According to rev-vdW-DF2, atomic Rh adsorbed on Rh(111) has a shortest rhodium-rhodium bond from adsorbate to surface of 2.46 Å.